When HfZrInN (P-3m1) is calculated with DFT-HSE06, the density of states within about 0.2 eV of the Fermi level is 0.315 states/eV per atom.
When Y$_2$NiGa (P4/mmm) is calculated with LDA (VWN)+SOC, the density of states within about 0.2 eV of the Fermi level is 0.581 states/eV per atom.
We ran SG4 on LaIrAl6 (P4/mmm) and found that its density of states within about 0.2 eV of the Fermi level is 0.357 states/eV per atom.
We ran HISS on Hf$_4$PtZn (Cmmm) and found that its density of states within about 0.2 eV of the Fermi level is 0.455 states/eV per atom.
We ran GAM on Sr$_2$Si$_3$Al$_5$ (P$\bar{4}$m2) (remark: doubtful: it relaxed to a cell whose proportions differ from the given one's by over 8%) and found that its density of states within about 0.2 eV of the Fermi level is 0.409 states/eV per atom.
When LuAgZn$_2$ (R$\bar{3}$m) (in the LaAgZn$_2$ lattice) is calculated with WC, the density of states within about 0.2 eV of the Fermi level is 0.725 states/eV per atom and the mean Fermi velocity is 5.695 10⁵ m/s.
When W6AlSi (Pm-3) is calculated with rev-vdW-DF2, the density of states within about 0.2 eV of the Fermi level is 0.446 states/eV per atom.
We ran HSEsol on Mg$_2$YAg (F$\bar{4}$3m) and found that its density of states within about 0.2 eV of the Fermi level is 0.446 states/eV per atom and its mean Fermi velocity is 5.383 10⁵ m/s.
When Mo$_2$Ag$_2$Cu (I4mm) (at 12 GPa) is calculated with optB88-vdW, the density of states within about 0.2 eV of the Fermi level is 0.663 states/eV per atom.
We ran DFT-PBEsol on Z-phase TaCrN (P4/nmm) and found that its density of states within about 0.2 eV of the Fermi level is 0.354 states/eV per atom, its shear modulus (Hill average) is 187.3 GPa, its Young's modulus (Hill average) is 471.2 GPa, its elastic constant C11 is 610.2 GPa, its elastic constant C12 is 281.4 GPa and its elastic constant C13 is 151.4 GPa.
We ran DFT-HSE06 on Nb$_2$Ni$_3$Co (R$\bar{3}$m) (at 10 GPa) and found that its density of states within about 0.2 eV of the Fermi level is 1.000 states/eV per atom.
When CaMgRh2N2 (P4/mmm) is calculated with DFT-HSE06, the density of states within about 0.2 eV of the Fermi level is 0.332 states/eV per atom, the elastic constant C11 is 150.7 GPa, the elastic constant C12 is 27.90 GPa, the elastic constant C13 is 73.99 GPa, the elastic constant C33 is 709.8 GPa and the elastic constant C44 is 38.13 GPa.